Calculated properties

Calculations on MgZnO2 (Cmmm) (-1.5% biaxial strain in the (001) plane) with PET-OMAD-S (machine-learned potential) yield an energy relative to the unstrained cell of 2.069 meV/atom and a mean in-plane stress, positive in tension of -1.741 GPa.
With MACE-MPA-0 (machine-learned potential), we obtain for Bi₃Ir₄Hf₄Sb (P4̄3m) a shear modulus (Hill average) of 62.22 GPa, a Young's modulus (Hill average) of 163.8 GPa, a highest zone-centre vibration of the computed cell of 170.8 cm⁻¹, an energy of mixing from HfIrSb and HfIrBi in the F-43m structure of 2.759 meV/atom, a Poisson's ratio (Hill average) of 0.317 and a longitudinal speed of sound in a polycrystal of 4.078 km/s.